* h-WO3 in P6_3/mcm: DFT (LDA) theoretical widest gap near the Fermi level 0.974 eV, theoretical gap between filled and empty levels 0.974 eV; vs experiment: WO3 (P21/c): band gap = 2.7 eV (indirect)